DFT results

| Compound | System | Method | Remark | Result |
|---|---|---|---|---|
| bare amorphous InGaZnO4 | etch step F2(g) → F (on 1 O) + F (on 2 Zn) (F2 breaking its F-F bond), 1.16 nm² cell | HSE06-D3(BJ)//r²SCAN+rVV10 | not checked against measurements; one patch of a glass that a learned potential made | binding energy of the reactant to the surface (negative if bound) -0.04 eV |
| H diffusion along the coincidence interface of Cu(111) with N-terminated wurtzite AlN(000-1) | matched at 13:9 surface cells, rotated by 13.9°, AlN strained by -2.2% and -2.2% | DFT (PBEsol) | the same calculation in r2SCAN missed its lab check; an idealized interface; some host atoms leave their sites in the lowest form; the cell's two interfaces act on each other across the thin layer | relative stability of the H interstitial (energy above the lowest-energy H state there) 0.00 eV |
| a shorted capacitor of tetragonal (P4mm) PbTiO3 (001) between Cr(001) electrodes | 16 cation planes thick, ending in TiO2 below and PbO above, bcc Cr strained to fit the film, abrupt single-domain model, polarized away from the top interface, planes counted from the interface that the polarization points away from | r²SCAN+rVV10 | not checked against measurements | DOS at the Fermi level in cation layer 13 0.0082 per eV per cation; DOS at the Fermi level in cation layer 14 0.58 per eV per cation; DOS at the Fermi level in cation layer 15 0.083 per eV per cation; DOS at the Fermi level in cation layer 16 0.41 per eV per cation |
| single Os adatom on uncoated TaC(100) | - | r²SCAN+rVV10 | this method missed its lab check on metal adatoms | atomic adsorption energy with respect to the isolated atom (negative means binding) -5.331 eV |
| GaAs(110) (clean surface) | surface As atom (bonded to 2 Ga and As; 1.0 Å above the adsorbate-free surface's top heavy atom) beside reacted SF6 (split into F3S (with no bond to the surface) and 3 × F (on Ga)), adsorption density 0.74 nm⁻² | PBEsol ΔSCF on r²SCAN+rVV10 geometries | its lab check passed, but had no case like this; other products may be lower | ΔBE(As 3d5/2) vs. the substrate peak 0.24 eV |
| a Ge vacancy near the interface of GeO2 on Ge(001) | 2.1 Å into the Ge from interface 1, at a site bonded to 4 Ge | hybrid DFT (HSE06) | one site in one model; the defect moves or rebonds away from this site; includes a wider rearrangement of the stack; not converged with the cell's size; this method missed its lab check | (0/-1) charge transition level above the Ge VBM 0.26 eV; E_CBM(Ge) − ε(0/-1) 0.41 eV; trap energy ET − EV for the 0/-1 transition, with respect to the a-GeO2 valence band 3.80 eV; (0/-1) charge transition level below the CBM of amorphous GeO2 1.38 eV; (-1/-2) charge transition level above the Ge VBM 0.45 eV; E_CBM(Ge) − ε(-1/-2) 0.21 eV |
| amorphous Ga-Zn oxide (Ga:Zn = 5:1) | Ga atom (bonded to 5 O at 1.87 to 2.04 Å), defect-free, quenched sample 3 | LAK on r²SCAN geometries | such values missed their lab check; a learned potential made the glass | ⁷¹Ga C_Q 6.2 MHz |
| product complex of the gas-phase protolysis Pt(CH3)3Cp + N2H4 → Pt(NH2NH)(CH3)3 + CpH | singlet spin state | PW6B95-D3(BJ)//ωB97X-D3(BJ) | not checked against measurements | H − H(separated reactants) at 298 K 72.8 kJ mol⁻¹ |